{"formula": "tetragonal ScAg2Zn", "sg": "P4mm", "case": "(110)-oriented surface, 7.0 Å thick", "xc": "LDA", "remark": "doubtful: it includes the strain energy of another functional's geometry", "surface energy [J/m2]": 1.44}
{"formula": "Mg2Ge", "sg": "P31m", "case": "neutral H interstitial, 27-atom cell, Ge-rich", "xc": "HSE06", "remark": "doubtful: it includes the strain energy of another functional's geometry", "defect formation energy [eV]": 0.47}
{"formula": "cubic ScCoCuIn", "sg": "F-43m", "case": "neutral antisite Cu on the Sc sublattice (CuSc), periodic cell with 32 atoms", "xc": "PBEsol", "remark": "doubtful", "mean outward shift of the defect site's first shell of neighbours [Å]": -0.159, "largest shift of a host atom [Å]": 0.177}
{"formula": "LaAg2Zn2", "sg": "I4/mmm", "case": "(100) surface, 8.5 Å film", "xc": "PBEsol", "remark": "doubtful", "density of states within about 0.2 eV of the Fermi level [states/eV per atom]": 0.615}
{"formula": "KNaS", "sg": "P4/nmm", "case": "neutral K vacancy, 24-atom cell", "xc": "LDA", "net spin moment of the cell [μB]": 1, "largest spin moment on one atom [μB]": 0.124}
{"formula": "monoclinic MgGeN2", "sg": "P2_1/c", "case": "(010)-oriented surface, 9.8 Å thick", "xc": "r2SCAN", "ionization energy [eV]": 5.63}
{"formula": "tetragonal Y2Pt3ZnGa4", "sg": "P-4m2", "case": "neutral Y vacancy (VY), 30-atom cell, μi = μi(pure element)", "xc": "PBEsol", "defect formation energy [eV]": 4.11}
{"formula": "orthorhombic NbMo2ReS8", "sg": "Pmm2", "case": "F-on-S substitution (FS) (next to 1 Mo and 2 Nb), site fraction 1/16", "xc": "r2SCAN+D3(BJ)", "density of states within about 0.4 eV of the Fermi level [states/eV per atom]": 0.305}